Task: estimate the r2SCAN shifted to the HSE06 gap result for Li7CoN4 (P42/nmc).
Answer: refractive index at 589 nm (across c) 4.37 and refractive index at 589 nm (along c) 2.91

Q: What does r2SCAN+rVV10 shifted to the HSE06 gap give for BeN6O14 (Fdd2)?
A: The refractive index at long wavelengths is 1.78, the electronic permittivity is 3.19, the refractive index at 589 nm is 1.86, the birefringence at long wavelengths is 0.064, the birefringence at 589 nm is 0.076 and the Abbe number is 12.